Computed values

Compound; Space group; Functional; Mean atomic volume [Å3/atom]
C10H11AuIN3; P-1; r2SCAN+rVV10; 11